compound, symmetry, system, method, remark, result
Ge2 Si2 Ti3 W1, No. 6, ε_biax = -2.4% in the (001) plane, PET-OMat-S (machine-learned potential), -, total energy per atom referenced to zero strain 14.07 meV/atom; half-trace of the in-plane stress tensor (compression negative) -6.244 GPa
TlGaTi2S6, Pmm2, -0.8% biaxial strain in the (001) plane, DFT-LDA, -, total energy per atom referenced to zero strain 0.800 meV/atom; half-trace of the in-plane stress tensor (compression negative) -0.672 GPa
Na2MoO4, Fd-3m, "+2% biaxial strain in the (001) plane, other dimensions held", BLYP, -, total energy per atom referenced to zero strain 4.024 meV/atom; half-trace of the in-plane stress tensor (compression negative) 2.129 GPa
N2 O3 Zr3, No. 63, -1% uniaxial strain parallel to [001], DFT (PBEsol), -, total energy per atom referenced to zero strain 1.187 meV/atom; uniaxial tensile stress (negative in compression) -2.616 GPa
wurtzite InN, No. 186, ε_biax = -1.2% in the (11-20) plane, WC, -, total energy per atom referenced to zero strain 3.147 meV/atom; half-trace of the in-plane stress tensor (compression negative) -2.537 GPa
Mg1 Nb2 O9 Sr3, No. 164, +1% axial strain along [11-20] at fixed cross-section, SevenNet-l3i5 (machine-learned potential), -, total energy per atom referenced to zero strain 0.929 meV/atom; uniaxial tensile stress (negative in compression) 2.209 GPa
Cs2 O6 S1 Se1 Zn1, No. 166, ε_biax = +0.5% in the (0001) plane, DFT-LDA, -, total energy per atom referenced to zero strain 0.433 meV/atom; half-trace of the in-plane stress tensor (compression negative) 0.860 GPa
Nb₂InC MAX phase, -, ε_biax = -0.75% in the (11-20) plane, CHGNet 0.3.0 (machine-learned potential), -, total energy per atom referenced to zero strain 0.549 meV/atom; half-trace of the in-plane stress tensor (compression negative) -0.712 GPa
Co1 F6 Ti1, No. 225, ε_biax = -3% in the (001) plane, MACE-MPA-0 (machine-learned potential), not the ground state, total energy per atom referenced to zero strain 19.28 meV/atom; half-trace of the in-plane stress tensor (compression negative) -7.376 GPa
Mo1 S2, -, "two-dimensional crystal, +3% uniaxial strain along the shortest lattice vector", DFT (PBEsol), -, total energy per atom referenced to zero strain 9.356 meV/atom; uniaxial stress (tension positive) 3.510 N/m
delafossite CuInO₂, No. 166, ε_biax = +2.25% in the (11-20) plane, PW91, -, total energy per atom referenced to zero strain 10.48 meV/atom; half-trace of the in-plane stress tensor (compression negative) 5.350 GPa
ordered Zn₀.₅Hg₀.₅Te, No. 160, ε_biax = +1% in the (0001) plane, DFT-LDA, -, total energy per atom referenced to zero strain 1.667 meV/atom; half-trace of the in-plane stress tensor (compression negative) 0.864 GPa
CdZnSe2, R3m, +2% biaxial strain in the (0001) plane, PBE+D3(BJ), -, total energy per atom referenced to zero strain 5.624 meV/atom; half-trace of the in-plane stress tensor (compression negative) 1.816 GPa
O2 Si1, No. 139, "+1.5% biaxial strain parallel to (001), zero out-of-plane strain", MACE-MPA-0 (machine-learned potential), -, total energy per atom referenced to zero strain 6.339 meV/atom; half-trace of the in-plane stress tensor (compression negative) 3.694 GPa
Al1 As2 Ga2 Sb1, No. 156, +1% uniaxial strain parallel to [11-20], r2SCAN meta-GGA, -, total energy per atom referenced to zero strain 0.820 meV/atom; uniaxial tensile stress (negative in compression) 1.051 GPa
As1 In3 P2, No. 25, ε_biax = -1% in the (001) plane, r2SCAN meta-GGA, -, total energy per atom referenced to zero strain 1.495 meV/atom; half-trace of the in-plane stress tensor (compression negative) -0.903 GPa